Simulation summary

When an isolated pair of neutral S and In atoms (lowest electronic state found) is calculated with scalar-relativistic r2SCAN, the splitting between the two lowest-energy electron configurations found (R = 0.3 Å) is 0.16 eV and the splitting between the two lowest-energy electron configurations found (R = 0.6 Å) is 0.38 eV.
When a single Ru adatom at an A step (with a square microfacet), with Sb in every third site of its edge, of Ru(0001) is calculated with r2SCAN+rVV10 (remark: this method missed its lab check on barriers; the adatom is metastable, as it's lower once it enters or rearranges the surface; functionals disagree on its spin; the slab's magnetism may be an artefact; the added element's arrangement is assumed), the barrier to adatom hopping along the ascending step edge, on the lower terrace side is 1.360 eV, the hopping barrier for interlayer transport down the step, measured from the upper-edge site is 0.781 eV and the step-edge exchange barrier for downward transport, referenced to the adatom at the upper edge is 0.383 eV.
We ran r2SCAN ΔSCF on r2SCAN+rVV10 geometries on a surface Zn atom (bonded to 3 O, and to F of the adsorbate; 1.4 Å below the adsorbate-free surface's top heavy atom) beside reacted NF3 (split into FNO (with O from the slab, with no bond to the surface), F (on Ga and Zn) and F (on Ga)) on a-InGaZnO<sub>4</sub> (6.9 OH/nm²) (coverage 0.86 per nm²) (remark: its lab check passed, but had no case like this; one small patch, and a learned potential made the glass; the surface is metastable, as it has a lower form; other products may be lower) and found that its XPS chemical shift of Zn 2p3/2 from the substrate component is 0.77 eV, its initial-state contribution to the Zn 2p3/2 core-level shift relative to the substrate peak is 0.25 eV and its screening component of the substrate-referenced zinc 2p3/2 binding-energy shift is 0.52 eV.
We ran HSE06 on a Si vacancy near the interface of pseudomorphic Si<sub>0.75</sub>Ge<sub>0.25</sub> on Si(001) (2.1 Å into the Si0.75Ge0.25 from interface 1, at a site bonded to 4 Si) (remark: one site in one model) and found that its spin-only total magnetic moment of the supercell, charge state +2 is 0.00 μ_B and its shortest Si···Si separation across the vacancy, charge state +2 is 3.59 angstrom.